HSE06 predicts that AlGeTe2 in R-3m has a single-crystal elastic constant C13 of 40.53 GPa, a single-crystal elastic constant C33 of 90.54 GPa, a single-crystal elastic constant C44 of 48.39 GPa, a ν_VRH of 0.256, a longitudinal wave velocity of the polycrystalline aggregate of 4.196 km s⁻¹ and a polycrystalline shear wave velocity of 2.402 km s⁻¹.
PBEsol gives AlAsTe2 in #160 a single-crystal elastic constant C13 of 28.35 GPa, a single-crystal elastic constant C33 of 72.98 GPa, a single-crystal elastic constant C44 of 25.35 GPa, a ν_VRH of 0.279, a longitudinal wave velocity of the polycrystalline aggregate of 3.433 km s⁻¹ and a polycrystalline shear wave velocity of 1.902 km s⁻¹.
PBEsol gives Al2S2Se in #109 a single-crystal elastic constant C13 of 13.25 GPa, a single-crystal elastic constant C33 of 49.62 GPa, a single-crystal elastic constant C44 of 21.13 GPa, a ν_VRH of 0.225, a longitudinal wave velocity of the polycrystalline aggregate of 4.492 km s⁻¹ and a polycrystalline shear wave velocity of 2.678 km s⁻¹.
PBEsol predicts that HfMo3 in P4/mmm has a single-crystal elastic constant C13 of 144.7 GPa, a single-crystal elastic constant C33 of 384.8 GPa, a single-crystal elastic constant C44 of 68.59 GPa, a direction-averaged ω_p of 7.705 eV, a Drude plasma frequency for light polarized in the basal plane of 7.720 eV and an intraband plasma energy for polarisation parallel to the c axis of 7.674 eV.